[PBEsol] D019 MoCo3 [P63/mmc]: mean density of states in a window of roughly ±0.2 eV centred on E_F = 0.834 states/eV per atom, spin polarisation in the vicinity of the Fermi level = -1.32 %, largest atomic spin magnetic moment = 0.308 μB
[GFN1-xTB (tight binding)] monoclinic C3Si7 [#8], +2.4% biaxial strain in the (001) plane: mean density of states in a window of roughly ±0.2 eV centred on E_F = 0.040 states/eV per atom, elastic strain energy = 13.03 meV atom⁻¹, ⟨σ_∥⟩ (tension positive) = 5.767 GPa
[r2SCAN] trigonal Ni3Co4Ag [#156], -2.25% biaxial strain in the (0001) plane: mean density of states in a window of roughly ±0.2 eV centred on E_F = 0.897 states/eV per atom, spin polarisation in the vicinity of the Fermi level = -69.38 %, largest atomic spin magnetic moment = 1.860 μB, elastic strain energy = 16.63 meV atom⁻¹, ⟨σ_∥⟩ (tension positive) = -10.59 GPa
[WC] monoclinic ZnAu2Ba2 [#12], +1.6% biaxial strain in the (001) plane, other dimensions held: mean density of states in a window of roughly ±0.2 eV centred on E_F = 0.645 states/eV per atom
[optB88-vdW] rhombohedral PdPtSi4 [#166]: mean density of states in a window of roughly ±0.2 eV centred on E_F = 0.331 states/eV per atom
[r2SCAN] LaAuZn2Si [Imm2], +2.4% uniaxial strain along [100]: mean density of states in a window of roughly ±0.2 eV centred on E_F = 0.344 states/eV per atom, elastic strain energy = 3.577 meV atom⁻¹, σ (uniaxial, tension positive) = 2.599 GPa
[r2SCAN] orthorhombic GaCuMg6 [#38], +2.25% shear strain between [100] and [010] (remark: doubtful: the k-mesh, or the interpolation on it, may be too coarse): mean density of states in a window of roughly ±0.2 eV centred on E_F = 0.266 states/eV per atom
[PBEsol] orthorhombic Co5W [#38], on the lattice of WIr5: mean density of states in a window of roughly ±0.2 eV centred on E_F = 1.328 states/eV per atom, spin polarisation in the vicinity of the Fermi level = -44.10 %, largest atomic spin magnetic moment = 1.859 μB
[PBEsol] trigonal Al2CuCo3 [#156], at 4.5 GPa: mean density of states in a window of roughly ±0.2 eV centred on E_F = 0.959 states/eV per atom, spin polarisation in the vicinity of the Fermi level = -46.89 %, largest atomic spin magnetic moment = 1.314 μB
[MS-B86bl] monoclinic Zn6Cd2Mg [#12]: mean density of states in a window of roughly ±0.2 eV centred on E_F = 0.243 states/eV per atom
[r2SCAN] tetragonal InCu3Au4 [#139]: mean density of states in a window of roughly ±0.2 eV centred on E_F = 0.327 states/eV per atom
[HSE12] MoRu3Si2 [P4/mmm]: mean density of states in a window of roughly ±0.2 eV centred on E_F = 0.216 states/eV per atom
[r2SCAN] hexagonal TaRbBr3 [#194] (remark: doubtful: a missing or small moment may come from starting with too little spin, or none): mean density of states in a window of roughly ±0.2 eV centred on E_F = 0.046 states/eV per atom
[PBEsol] tetragonal NiRh5Ir4 [#123], -0.5% uniaxial strain along [001]: mean density of states in a window of roughly ±0.2 eV centred on E_F = 1.218 states/eV per atom, elastic strain energy = 0.374 meV atom⁻¹, σ (uniaxial, tension positive) = -1.687 GPa
[WC] tetragonal NiSc4 [#87]: mean density of states in a window of roughly ±0.2 eV centred on E_F = 1.314 states/eV per atom
[PBEsol] tetragonal ditantalum silicide [#140], -0.8% uniaxial strain along [100]: mean density of states in a window of roughly ±0.2 eV centred on E_F = 0.556 states/eV per atom, elastic strain energy = 0.791 meV atom⁻¹, σ (uniaxial, tension positive) = -1.901 GPa
[r2SCAN] Mo2SnB [R3m]: mean density of states in a window of roughly ±0.2 eV centred on E_F = 0.568 states/eV per atom, Fermi-surface average of v_F = 4.182 10⁵ m/s
[PBEsol] hexagonal InHf4C2Sb [#187] (remark: doubtful: the average over energy may be far from the value at the Fermi level itself, and can even change the other way): mean density of states in a window of roughly ±0.2 eV centred on E_F = 0.325 states/eV per atom
[EV93] rhombohedral BaGeF [#166]: mean density of states in a window of roughly ±0.2 eV centred on E_F = 0.100 states/eV per atom
[PBEsol] tetragonal Ru2ScKO6 [#123], at 3 GPa: mean density of states in a window of roughly ±0.2 eV centred on E_F = 0.577 states/eV per atom
[r2SCAN] orthorhombic NiTi3Ge2Si2 [#25]: mean density of states in a window of roughly ±0.2 eV centred on E_F = 0.483 states/eV per atom
[HISS] hexagonal PtMnGe [#194]: mean density of states in a window of roughly ±0.2 eV centred on E_F = 0.236 states/eV per atom, spin polarisation in the vicinity of the Fermi level = 9.35 %, largest atomic spin magnetic moment = 4.345 μB
[WC] tetragonal Pt2Au4Ca [#139]: mean density of states in a window of roughly ±0.2 eV centred on E_F = 0.410 states/eV per atom
[OFR2] tetragonal Cu2Co2MoNb3 [#99]: mean density of states in a window of roughly ±0.2 eV centred on E_F = 1.007 states/eV per atom
[r2SCAN+D3(BJ)] monoclinic TiZrHfTe6 [#8], +2% uniaxial strain along [010], other dimensions held: mean density of states in a window of roughly ±0.2 eV centred on E_F = 0.276 states/eV per atom, elastic strain energy = 2.720 meV atom⁻¹, σ (uniaxial, tension positive) = 1.518 GPa
[r2SCAN] tetragonal ScFeBi2O6 [#123], on the lattice of Bi2FeAlO6: mean density of states in a window of roughly ±0.2 eV centred on E_F = 0.112 states/eV per atom, spin polarisation in the vicinity of the Fermi level = -82.25 %, largest atomic spin magnetic moment = 0.953 μB
[WC] hexagonal Ga3Cu2Ti3 [#189]: mean density of states in a window of roughly ±0.2 eV centred on E_F = 0.787 states/eV per atom
[PBEsol] quaternary Heusler CoFeCrGe, -0.8% biaxial strain in the (001) plane: mean density of states in a window of roughly ±0.2 eV centred on E_F = 0.740 states/eV per atom, Fermi-surface average of v_F = 1.369 10⁵ m/s, spin polarisation in the vicinity of the Fermi level = 98.33 %, largest atomic spin magnetic moment = 1.688 μB, magnetocrystalline anisotropy energy E_MCA (positive favors an easy axis) = 0.011 meV atom⁻¹, magnetocrystalline anisotropy constant K (K > 0 for an easy axis) = 0.162 MJ/m³
[PBEsol] SrPdSn2 [Cmcm]: mean density of states in a window of roughly ±0.2 eV centred on E_F = 0.439 states/eV per atom, G_Hill = 23.47 GPa, modulus of elasticity (Hill average) = 62.66 GPa, ν_H = 0.335, v_L (polycrystal) = 3.675 km s⁻¹, isotropic aggregate V_S = 1.832 km s⁻¹
[TM] tetragonal SnGe3 [#122]: mean density of states in a window of roughly ±0.2 eV centred on E_F = 0.014 states/eV per atom
[r2SCAN] orthorhombic LaCa3S4 [#65]: mean density of states in a window of roughly ±0.2 eV centred on E_F = 0.253 states/eV per atom
[r2SCAN] tetragonal MoCa2O4 [#139], on the lattice of Sr2MoO4: mean density of states in a window of roughly ±0.2 eV centred on E_F = 0.306 states/eV per atom